Simulation summary

1. BiZnAsO (space group R3̄m, No. 166): r²SCAN (remark: doubtful: it includes the strain energy of another functional's geometry) formation energy per atom -0.6 eV/atom
2. BaZnInGa₂ (space group Imm2, No. 44): LDA formation energy per atom -0.4 eV/atom
3. VRh₇ (space group Fm3̄m, No. 225): SCAN formation energy per atom -0.2 eV/atom
4. Ti₃WN₂ (space group Imm2, No. 44): WC (remark: doubtful: it includes the strain energy of another functional's geometry) formation energy per atom -1.2 eV/atom
5. YZrNi₄Al₂ (space group P6̄m2, No. 187): PBEsol formation energy per atom -0.6 eV/atom
6. AgCu₂SbTe₄ (space group I4̄2m, No. 121): HSE06 formation energy per atom -0.2 eV/atom
7. ZrCo2Sb2 (space group I4/mmm): PBEsol formation energy per atom -0.1 eV/atom
8. SrCa5O6 (space group C2/m): r²SCAN formation energy per atom -3.2 eV/atom
9. Hf₃ZrN (space group Pm3̄m, No. 221): PBEsol formation energy per atom -0.8 eV/atom
10. SrMgS2 (space group P4/mmm): PBEsol+SOC formation energy per atom -1.7 eV/atom
11. NaLi2Sb (space group Fm-3m): RPA@r2SCAN formation energy per atom -0.7 eV/atom
12. Rh2Cu3Al3 (space group P-62m): revTPSS formation energy per atom -0.4 eV/atom
13. SnCd₄Se₂Te₃ (space group R3m, No. 160): LDA (remark: doubtful: it includes the strain energy of another functional's geometry) formation energy per atom -0.4 eV/atom
14. LuNbS₄ (space group P2/c, No. 13): OFR2 formation energy per atom -1.4 eV/atom
15. TiZrGe₂Si₂ (space group F222, No. 22): HSE06 formation energy per atom -0.5 eV/atom
16. ScHf₂N (space group Cmmm, No. 65): SOGGA11 formation energy per atom -0.9 eV/atom
17. W₃Ge₂Si₄ (space group C222, No. 21): rev-vdW-DF2 (remark: doubtful: it includes the strain energy of another functional's geometry) formation energy per atom 0.0 eV/atom
18. Li₂GeS₃ (space group Imm2, No. 44): HSE06 formation energy per atom -1.0 eV/atom
19. Ga₂AlInAs₃Sb (space group Cm, No. 8): r²SCAN formation energy per atom -0.4 eV/atom
20. MnFeAuAl₃ (space group I4/mmm, No. 139): PET-OMat-S (machine-learned potential) (remark: doubtful: it relaxed to a cell whose proportions differ from the given one's by over 8%) formation energy per atom -0.3 eV/atom
21. CrC₄ (space group P4/mnc, No. 128): RPA@PBEsol (remark: doubtful: it includes the strain energy of another functional's geometry) formation energy per atom 1.0 eV/atom
22. Ga2AlBN4 (space group R3m): PBEsol formation energy per atom -0.7 eV/atom
23. Bi3SbS4Br4 (space group P1): r2SCAN+D3(BJ) formation energy per atom -0.7 eV/atom
24. As₃PSe₆ (space group Pm, No. 6): r2SCAN+D3(BJ) formation energy per atom -0.1 eV/atom
25. Ga₅In₃N₆As₂ (space group P3m1, No. 156): WC (remark: doubtful: it includes the strain energy of another functional's geometry) formation energy per atom -0.1 eV/atom
26. CdHg₂Zn₂O₅ (space group R3m, No. 160): PBEsol formation energy per atom -0.8 eV/atom
27. Mg₂Zr₂Li (space group I4/mmm, No. 139): PBEsol formation energy per atom 0.2 eV/atom
28. RuRhPt₂Al₄ (space group P4mm, No. 99): HSE06 formation energy per atom -1.2 eV/atom
29. LaYGaIn (space group F4̄3m, No. 216): PBEsol+SOC formation energy per atom -0.5 eV/atom
30. CuInGa₄Te₈ (space group P4̄2m, No. 111): r²SCAN formation energy per atom -0.4 eV/atom
31. Li₂CuBiS₄ (space group I4̄2m, No. 121): r2SCAN+SOC formation energy per atom -0.6 eV/atom
32. SrCaPt₂Ge₂Si₄ (space group Amm2, No. 38): r²SCAN formation energy per atom -0.7 eV/atom